{"formula": "BiSrK", "sg": "P6₃/mmc", "xc": "DFT-r2SCAN", "volume per atom [Å³ per atom]": 37.2}
{"formula": "Cu₄Ru₂La₃", "sg": "C2/m", "case": "(001)-oriented surface, t_film = 8.0 Å", "xc": "optB86b-vdW", "density of states N(E) averaged over approximately EF ± 0.2 eV [states/eV per atom]": 0.447}
{"formula": "Zn₄Pt₂Sr", "sg": "P4₂/mnm", "case": "(100)-oriented surface, t_film = 11.5 Å", "xc": "HISS", "remark": "doubtful: it includes the strain energy of another functional's geometry", "surface energy per unit area [J/m^2]": 1.35}
{"formula": "HgCuF₅", "sg": "P1̄", "case": "neutral Hg on the Cu site, supercell of 28 atoms", "xc": "HISS", "remark": "doubtful", "calculated max. energy gap near EF [eV]": 2.004}
{"formula": "CuGa5Te8", "sg": "P-42m", "case": "neutral Te vacancy (next to 3 Ga), 28-atom cell", "xc": "N12", "calculated HOMO-LUMO gap [eV]": 0.000}
{"formula": "Y₃Si", "sg": "Pnma", "case": "(010)-oriented surface, t_film = 9.0 Å", "xc": "DFT-r2SCAN", "E_vac − EF [eV]": 3.00}
{"formula": "Hg₂SiTe₄", "sg": "I4̄2m", "case": "(101)-oriented surface, t_film = 5.6 Å", "xc": "DFT-PBEsol", "IP [eV]": 5.24}
{"formula": "Hg₇CdS₄Se₄", "sg": "Pm", "xc": "DFT-r2SCAN", "a-axis lattice constant [Å]": 7.413, "cell parameter along the b axis [Å]": 4.275, "unit-cell edge length c [Å]": 14.18}
{"formula": "GdScCu8Ga2", "sg": "P-4m2", "xc": "DFT-r2SCAN", "net magnetization [μB per atom]": 0.59}
{"formula": "Ni₆CoFe₃", "sg": "P2₁/m", "case": "(010)-oriented surface, t_film = 8.0 Å", "xc": "DFT-r2SCAN", "mean nearest-neighbour distance [Å]": 2.420, "geometric slab thickness excluding atomic radii [Å]": 6.116, "shortest interatomic distance [Å]": 2.377}
{"formula": "Ag₄Au₅Pt", "sg": "P4/mmm", "case": "(101)-oriented surface, t_film = 11.3 Å", "xc": "DFT-r2SCAN", "remark": "doubtful", "density of states N(E) averaged over approximately EF ± 0.2 eV [states/eV per atom]": 0.396}
{"formula": "Pb₂MgS₂Se", "sg": "P3̄m1", "case": "(101̄0)-oriented surface, t_film = 14.0 Å", "xc": "r2SCAN+rVV10", "surface energy per unit area [J/m^2]": 0.58}